Simulation summary

PbSiGe6 (space group Amm2) by r2SCAN → calculated density 5.685 g/cm³, ⟨d_NN⟩ 2.486 Å, cell length a 4.093 Å, b 8.216 Å, unit cell dimension c 11.66 Å, average nearest-neighbor distance around Si (CN = 4) 2.495 Å
Hf2ScN3 (space group Immm) by PBEsol → calculated density 10.93 g/cm³, ⟨d_NN⟩ 2.233 Å, cell length a 3.169 Å, b 4.475 Å, unit cell dimension c 9.509 Å, average nearest-neighbor distance around Hf (CN = 6) 2.236 Å
Ir3Te2Se4 (space group Cm, monoclinic) by r2SCAN → calculated density 10.06 g/cm³, ⟨d_NN⟩ 2.517 Å, cell length a 19.11 Å, b 3.855 Å, unit cell dimension c 5.146 Å, lattice angle β of the conventional cell 91.64 degrees
Zr3CN2 (space group P6322, hexagonal) by PBEsol → calculated density 7.171 g/cm³, ⟨d_NN⟩ 2.296 Å, cell length a 5.531 Å, unit cell dimension c 5.483 Å, average nearest-neighbor distance around N (CN = 6) 2.297 Å, average nearest-neighbor distance around C (CN = 6) 2.299 Å